Crystal & Case & Theory & Remark & Result \\
\hline
reaction Al(N(CH3)2)Cl2* → AlCl2* + N(CH3)2* on Al-terminated θ-CuAl2(001) & - & rev-vdW-DF2 & - & dTS(Al-N), breaking bond 3.14 Å; TS imaginary mode frequency with a frozen slab (absolute value) 65 1/cm; net Bader charge of the adsorbate at the transition state -1.32 e; zero-point energy correction to the forward activation energy -0.06 eV \\
Al(N(CH3)2)2(Me-amd)* → Al(N(CH3)2)(Me-amd)* + N(CH3)2* on the Al/Sc-terminated Al3Sc(111) surface & Me-amd: N,N'-dimethylacetamidinate & rev-vdW-DF2 & the barrier may be too low, as DFT didn't follow the whole path & dTS(Al-N), breaking bond 2.70 Å; TS imaginary mode frequency with a frozen slab (absolute value) 71 1/cm; net Bader charge of the adsorbate at the transition state -0.63 e; zero-point energy correction to the forward activation energy -0.04 eV \\
the reaction Al(N(CH3)2)* + H* → Al* + HN(CH3)2* on Al/Co-terminated CoAl(110) & - & rev-vdW-DF2 & the saddle is only one stage's, and another may be higher; DFT didn't follow the whole path & dTS(Al-N), breaking bond 3.61 Å; N-H bond length in the transition state (forming bond) 1.03 Å; TS imaginary mode frequency with a frozen slab (absolute value) 94 1/cm; net Bader charge of the adsorbate at the transition state 0.79 e; zero-point energy correction to the forward activation energy 0.13 eV \\
step Al(N(CH3)3)* → Al* + N(CH3)3* on the (110) face of NiAl, Al/Ni-terminated & - & rev-vdW-DF2 & - & dTS(Al-N), breaking bond 3.51 Å; TS imaginary mode frequency with a frozen slab (absolute value) 52 1/cm; net Bader charge of the adsorbate at the transition state 0.67 e; zero-point energy correction to the forward activation energy -0.08 eV \\
the reaction Al(N(CH3)2)(EtCp)* → Al(EtCp)* + N(CH3)2* on Al-terminated RuAl(100) & - & rev-vdW-DF2 & - & dTS(Al-N), breaking bond 3.27 Å; TS imaginary mode frequency with a frozen slab (absolute value) 35 1/cm; net Bader charge of the adsorbate at the transition state -0.97 e; zero-point energy correction to the forward activation energy -0.05 eV \\
reaction Al(N(CH3)2)3* → Al(N(CH3)2)2* + N(CH3)2* on Al-terminated Al3Ti(110) & - & rev-vdW-DF2 & the saddle has no imaginary mode on a rigid slab; the barrier may be too low, as DFT didn't follow the whole path & dTS(Al-N), breaking bond 3.37 Å; zero-point energy correction to the forward activation energy -0.03 eV \\